EuAl2Ge2 (P-3m1), (10-11) surface, ending in Al over Ge; r2SCAN; directionally averaged tensile surface stress: 0.0 N/m
orthorhombic NdGeSi (Imma), (001) surface, Ge termination above Nd; r2SCAN; directionally averaged tensile surface stress: -1.2 N/m